First-principles data

Cu (space group Fm-3m), adsorbed atomic H on the (111) surface, unreconstructed, with the B step (close-packed, with a triangular microfacet), on the vicinal (332) surface with terraces 11.7 Å wide, one H per 7.6 Å of step, with H in the terrace's middle, in an hcp hollow, bonded to 3 Cu of the terrace
functional: PBEsol
remark: converged only to about 0.04 eV
change in the work function from the clean surface's: 0.03 eV

diamond cubic Si (space group No. 227), In–Au complex (In_Si–Au_Si), total spin moment of 1 μB in the +1 charge state and 2 μB in the 0 charge state
functional: HISS
remark: the spin is unsure; the carrier changes its orbital on the way; such barriers missed their lab check, and real ones can be far lower
Marcus capture barrier (hole capture at charge 0): 0.06 eV

β-Si₃N₄(0001) covered with NH₂ (6.0 nm⁻²) and NH (6.0 nm⁻²), band of the torsion of CH3 bonded to N (mixed with the torsion of CH3 bonded to C; 2 modes per cell) at the reacting site after the step N-H* + Hf(NEtMe)4 → N-Hf(NEtMe)3* + HNEtMe, in-plane cell area of 1.5 nm²
functional: r2SCAN+rVV10
remark: such values missed their lab check in r2SCAN+rVV10; the product may have lower forms; less sure, as it couples to atoms that were held
harmonic wavenumber (intensity-weighted mean): 322 cm-1
harmonic wavenumber with D in place of H: 271 cm-1

amorphous indium gallium zinc oxide with an atomic ratio of In:Ga:Zn = 2:1:1, O atom (bonded to 2 In and 2 Ga; 3.24 Å from the defect) at interstitial H (charge -1; as a hydroxyl; nearest metals In at 2.8 Å, In at 2.8 Å, In at 2.9 Å, In at 3.0 Å and In at 3.1 Å)
functional: LAK on r2SCAN geometries
remark: such values missed their lab check; a learned potential made the glass; it may ionize in a larger cell; metals trap two of the electrons, and in HSE06 such forms are almost never as stable as charge +1; includes a lasting rearrangement of the glass
quadrupole coupling C_Q of ¹⁷O: 3.91 MHz